Simulation summary

r²SCAN gives O interstitial in an amorphous Ga-Zn mixed oxide (Ga:Zn = 2:1 by moles of metal) (at a site where it rests at charge 0 as a peroxide ion, with O bonded to Ga at 1.90 Å, and O bonded to Zn at 2.05 Å, Zn at 2.08 Å, Ga at 2.19 Å) (remark: a learned potential made the glass; not checked against measurements, and a related check on crystals missed; one site in one model; includes a lasting rearrangement of the glass) a (2-/0) charge transition level above the VBM of 0.89 eV.
DD-RSH-CAM predicts that a Gd substitutional on B in zinc-blende BN (remark: not converged with the cell's size; 4f levels left out) has a (0/+) charge transition level above the VBM of 0.79 eV and a (0/+) charge transition level below the CBM of 5.75 eV.
DD-RSH-CAM gives Mg on Sb's site in orthorhombic Sb2Se3 (Pnma) (on the 4c site with 6 Se neighbours at a mean 2.95 Å) (remark: this method missed its lab check) a (-/+) charge transition level above the VBM of 0.36 eV and a (-/+) charge transition level below the CBM of 1.01 eV.
r²SCAN with HSE06 band edges predicts that a Si substitutional on O in cuprite Cu2O (remark: spin-orbit coupling matters here, and is left out; a charge may not be stable) has a (-/0) charge transition level above the VBM of 1.55 eV and a (-/0) charge transition level below the CBM of 0.48 eV.
HSE predicts that the complex formed by a Mg substitutional on Si and a Be substitutional on Si in 4H-SiC (on the quasi-cubic site of Si and the quasi-cubic site of Si, net spin 0 μB at charge -2 and 1 μB at charge -3, in a metastable form at charge -3) (remark: the spin is unsure; the pair isn't bound at some charges) has a (3-/2-) charge transition level above the VBM of 1.55 eV and a (3-/2-) charge transition level below the CBM of 1.59 eV.
r²SCAN with HSE06 band edges predicts that Li on Hf's site in HfO2 (Pca21) (remark: the carriers may be the host's own; a charge may not be stable; the host's gap may be too narrow; the carriers probably lie mostly on the host's atoms) has a (+/3+) charge transition level above the VBM of 0.57 eV and a (+/3+) charge transition level below the CBM of 5.52 eV.
HSE06 + a hydrogenic model with r²SCAN's band mass gives an interstitial Al atom in B1 PbSe (remark: a lower state may be missing; spin-orbit coupling matters here, and is left out; this method missed its lab check) a (2+/3+) charge transition level above the VBM of 0.72 eV, a (2+/3+) charge transition level below the CBM of 0.00 eV, a (+/2+) charge transition level above the VBM of 0.72 eV, a (+/2+) charge transition level below the CBM of 0.00 eV, a (0/+) charge transition level above the VBM of 0.72 eV and a (0/+) charge transition level below the CBM of 0.00 eV.
HSE predicts that interstitial H in zinc-blende CdTe (F-43m) (remark: spin-orbit coupling matters here, and is left out) has a (-/+) charge transition level above the VBM of 1.29 eV and a (-/+) charge transition level below the CBM of 0.28 eV.
r²SCAN predicts that an Al-on-N antisite defect in w-AlN (net spin 1 μB at charge +3 and 0 μB at charge +2, in a metastable form at charge +2) (remark: one charge is never the lowest (negative U); this method missed its lab check) has a (2+/3+) charge transition level above the VBM of 1.98 eV and a (2+/3+) charge transition level below the CBM of 2.92 eV.
DD-r²SCAN gives the complex formed by a N vacancy and a Ti substitutional on Si in beta-Si3N4 (P63/m, #176) (on the N site with 3 Si neighbours at a mean 1.73 Å, net spin 1 μB at charge 0 and 0 μB at charge -1) a (-/0) charge transition level above the VBM of 3.43 eV and a (-/0) charge transition level below the CBM of 3.52 eV.
HSE gives an interstitial W atom in cubic Zn4SeS3 (P-43m, #215) (an ordered alloy) (remark: a lower state may be missing; spin-orbit coupling matters here, and is left out; less sure for a partly filled d or f shell; the host's gap may be too narrow; this method missed its lab check) a (2+/3+) charge transition level above the VBM of 1.00 eV, a (2+/3+) charge transition level below the CBM of 2.03 eV, a (+/2+) charge transition level above the VBM of 1.80 eV and a (+/2+) charge transition level below the CBM of 1.24 eV.
DD-RSH-CAM predicts that a H substitutional on P in cubic GaAl3P4 (P-43m, #215) (an ordered alloy) has a (0/2+) charge transition level above the VBM of 1.11 eV and a (0/2+) charge transition level below the CBM of 1.34 eV.
DD-RSH-CAM predicts that a Cr substitutional on Sb in stibnite Sb2S3 (Pnma, #62) (on the 4c site with 5 S neighbours at a mean 2.70 Å) (remark: less sure for a partly filled d or f shell; this method missed its lab check) has a (-/0) charge transition level above the VBM of 0.80 eV and a (-/0) charge transition level below the CBM of 1.02 eV.
DD-r²SCAN predicts that the complex formed by a N substitutional on O and a C substitutional on O in alpha-quartz SiO2 (P3221, #154) (in its lowest form at each charge) (remark: not checked against measurements) has a (0/+) charge transition level above the VBM of 5.00 eV.
r²SCAN with HSE06 band edges gives Fe on Pb's site in PbZrO3 (Pbam) (on the 4g site with 4 O neighbours at a mean 2.50 Å) (remark: less sure for a partly filled d or f shell; the host's gap is unsure; this method missed its lab check) a (2-/-) charge transition level above the VBM of 3.39 eV and a (2-/-) charge transition level below the CBM of 0.46 eV.
r²SCAN with HSE06 band edges predicts that an interstitial Au atom in ferroelectric LiNbO3 (remark: a lower state may be missing; spin-orbit coupling matters here, and is left out; less sure for a partly filled d or f shell; an unsure finite-size correction; the host's gap is unsure; the guest may have taken a host atom's site) has a (3+/5+) charge transition level above the VBM of 1.92 eV and a (3+/5+) charge transition level below the CBM of 3.11 eV.
HSE gives a Hf substitutional on Cd in cubic Mg3CdTe4 (P-43m, #215) (an ordered alloy) (remark: spin-orbit coupling matters here, and is left out; less sure for a partly filled d or f shell; the host's gap may be too narrow) a (+/2+) charge transition level above the VBM of 1.38 eV, a (+/2+) charge transition level below the CBM of 1.37 eV, a (0/+) charge transition level above the VBM of 2.32 eV and a (0/+) charge transition level below the CBM of 0.43 eV.
HSE06 on r²SCAN geometries gives an extra iron atom in CH2-bridged organosilicate glass (SiCOH) with a CH2 bridge fraction of 0.25 (mean over cells' lowest sites) (remark: not checked against measurements; the glass is a bond-switching model) a (+/2+) charge transition level above the VBM of 2.17 eV, a (0/+) charge transition level above the VBM of 3.09 eV and a (-/0) charge transition level above the VBM of 5.02 eV.
G0W0 from r²SCAN + r²SCAN relaxation energies gives a B substitutional on O in rutile GeO2 (P42/mnm, #136) (remark: the host's gap may be too narrow; not converged with the cell's size; not checked against measurements) a (+/3+) charge transition level above the VBM of 3.32 eV.
r²SCAN gives La on Al's site next to Si on Al's site in alpha-Al2O3 (R-3c) (in its lowest form at each charge) (remark: its two charges lie on unlike sites or axes; not checked against measurements) a (-/+) charge transition level above the VBM of 6.14 eV, a pressure coefficient of the (+1/-1) transition level relative to the valence band maximum of 41 meV/GPa and a linear pressure coefficient of E_CBM − ε(+1/-1) of 8 meV/GPa.
DD-r²SCAN gives a Bi substitutional on Zn in cubic ZnTe (F-43m, #216) (in its lowest form at each charge) (remark: not checked against measurements) a (0/+) charge transition level above the VBM of 1.58 eV, a pressure coefficient of the (+1/0) transition level relative to the valence band maximum of -25 meV/GPa and a linear pressure coefficient of E_CBM − ε(+1/0) of 130 meV/GPa.
DD-RSH-CAM gives Cd on Al's site in ScAl7N8 (Cm) (an ordered alloy, on the 2a site with 4 N neighbours at a mean 1.91 Å) (remark: this method missed its lab check) a (-/0) charge transition level above the VBM of 1.41 eV and a (-/0) charge transition level below the CBM of 4.59 eV.
DD-r²SCAN gives a N substitutional on O in hexagonal La2O3 (P-3m1, #164) (net spin 0 μB at charge +7 and 1 μB at charge +6, in a metastable form at charge +7) (remark: it has rearranged away from the named sites; one charge is never the lowest (negative U); an unsure charge correction; the host itself traps this carrier about as well) a (6+/7+) charge transition level above the VBM of 0.38 eV and a (6+/7+) charge transition level below the CBM of 5.65 eV.
DD-RSH-CAM gives an Ag substitutional on As in monoclinic As2Se3 (C2/m, #12) (on the 4i site with 6 Se neighbours at a mean 2.68 Å) (remark: may be too deep; less sure for a partly filled d or f shell; a charge may not be stable; this method missed its lab check) a (-/0) charge transition level above the VBM of 0.06 eV, a (-/0) charge transition level below the CBM of 0.87 eV, a (2-/-) charge transition level above the VBM of 0.24 eV, a (2-/-) charge transition level below the CBM of 0.69 eV, a (4-/2-) charge transition level above the VBM of 0.92 eV and a (4-/2-) charge transition level below the CBM of 0.01 eV.
PBEsol on r²SCAN geometries predicts that an extra Ni atom in amorphous MgAl2O4 (mean over cells' lowest sites) (remark: not checked against measurements; a learned potential made the glass; charge or spin leaves the guest in some cells; inside a band) has a (2+/3+) charge transition level above the VBM of -0.57 eV.
r²SCAN+rVV10 with spin–orbit coupling predicts that Se substituting for S beside an empty S site in the other S sublayer of an unsupported 2H-MoS2 monolayer (remark: such values missed their lab check) has a (-/0) charge transition level above the VBM of 1.52 eV, a (-/0) charge transition level below the CBM of 0.21 eV and a position of the 0/-1 defect transition level relative to E_vac of -4.60 eV.
HSE predicts that vanadium (V, which isn't a vacancy) on Ga's site in beta-Ga2O3 (C2/m) (in its lowest form at each charge) (remark: its two charges lie on unlike sites or axes; not checked against measurements) has a (+/2+) charge transition level above the VBM of 1.81 eV, a pressure coefficient of the (+2/+1) transition level relative to the valence band maximum of -20 meV/GPa and a linear pressure coefficient of E_CBM − ε(+2/+1) of 66 meV/GPa.
HSE gives an interstitial N atom in cubic diamond (C) (net spin 0 μB at charge +1 and 1 μB at charge 0) a (0/+) charge transition level above the VBM of 0.73 eV and a (0/+) charge transition level below the CBM of 4.56 eV.
r²SCAN+rVV10 with spin–orbit coupling predicts that an adatom of Ti on free-standing monolayer WSe2 (2H) under 2% biaxial compression (remark: such values missed their lab check) has a (+/2+) charge transition level above the VBM of -0.51 eV, a (+/2+) charge transition level below the CBM of 1.93 eV and a position of the +2/+1 defect transition level relative to E_vac of -5.54 eV.
DD-RSH-CAM predicts that an interstitial C atom in α-GeSe (remark: a lower state may be missing; not converged with the cell's size; a charge may not be stable; this method missed its lab check) has a (0/+) charge transition level above the VBM of 0.38 eV.
r²SCAN with HSE06 band edges gives a Mo substitutional on C in orthorhombic Si2CN4 (Aea2, #41) (remark: less sure for a partly filled d or f shell; the host's gap may be too narrow) a (+/2+) charge transition level above the VBM of 1.59 eV, a (+/2+) charge transition level below the CBM of 4.18 eV, a (0/+) charge transition level above the VBM of 2.71 eV, a (0/+) charge transition level below the CBM of 3.06 eV, a (-/0) charge transition level above the VBM of 2.99 eV and a (-/0) charge transition level below the CBM of 2.78 eV.
r²SCAN gives Ge on Ga's site next to interstitial N in wurtzite GaN (P63mc) (in its lowest form at each charge) (remark: not checked against measurements) a (0/+) charge transition level above the VBM of 1.27 eV, a pressure coefficient of the (+1/0) transition level relative to the valence band maximum of -3 meV/GPa and a linear pressure coefficient of E_CBM − ε(+1/0) of 39 meV/GPa.